DFT results

Q: What does PET-OMat-S (machine-learned potential) give for the neutral lithium interstitial (Li(i)) in BaSrIn4As4 (#164) (30-atom cell, from the pure elements)?
A: The E_f is -0.18 eV.

Task: estimate the PBEsol result for the neutral germanium vacancy (V(Ge)) (site 1 of 2) in Ge5SiN8 (#82) (28-atom cell, from the pure elements).
Answer: E_f 8.32 eV

Task: estimate the PET-OMat-S (machine-learned potential) result for the neutral germanium self-interstitial (Ge(i)) in Ge7Si5 (#8) (36-atom cell, Ge-rich).
Answer: E_f 3.41 eV

Task: estimate the PBE result for the neutral cobalt vacancy (V(Co)) in CoAl2O4 spinel (28-atom cell, from the pure elements) (remark: doubtful: it includes the strain energy of another functional's geometry).
Answer: E_f 2.18 eV